Calculated properties

1. Ta2WRe [Fm-3m]: DFT (r2SCAN) electrical resistivity at 300 K 5 micro-ohm cm
2. Lu3As2Te [Immm]: DFT (r2SCAN) electrical resistivity at 300 K 19 micro-ohm cm
3. LiNiAlSi [F-43m]: DFT (r2SCAN) electrical resistivity at 300 K 15 micro-ohm cm
4. LaCoIn5 [P4/mmm]: DFT (PBEsol) electrical resistivity at 300 K 14 micro-ohm cm
5. Th2GeP [R-3m]: DFT (PBEsol) electrical resistivity at 300 K 23 micro-ohm cm
6. ScBe2H [P-6m2]: DFT (r2SCAN) electrical resistivity at 300 K 16 micro-ohm cm